First-principles data

With optB86b-vdW, we obtain for an As atom occupying a P lattice site (AsP) (next to 2 Al and 2 B) in GaAl3B2P6 (space group C2) (1 of 18 replaced) (remark: doubtful: it includes the strain energy of another functional's geometry) a ΔE_sub of 0.43 eV. With optPBE-vdW, we obtain for a Hg atom occupying an Al lattice site (HgAl) (next to 6 Al, 1 Co, 1 Cu and 3 Rh) in RhCoCu2Al6 (space group P3m1) (1 of 18 replaced) (remark: doubtful: it includes the strain energy of another functional's geometry) a ΔE_sub of 2.04 eV. Calculations on an Al atom occupying a Sn lattice site (AlSn) (site 2 of 2) in ScRu4Sn3 (space group I4/mmm) (1 of 12 replaced) with r2SCAN meta-GGA yield a ΔE_sub of -1.03 eV. With HSE06 hybrid DFT, we obtain for As substituting for Se in MgTl2SiSe4 (space group I-42m) (1 in 16) (remark: doubtful: it includes the strain energy of another functional's geometry) a ΔE_sub of 2.29 eV.